First-principles data

atomic I adsorbed on Si-terminated CoSi2(111) precovered with 2.7 Me-amd per nm², 1.49 nm² cell, Me-amd: N,N'-dimethylacetamidinate
functional: rev-vdW-DF2
remark: the layer rearranges into a lower form than its reference; the layer has a lower arrangement that the search missed
smallest bond length between I of the adsorbate and Si of the surface: 2.73 Å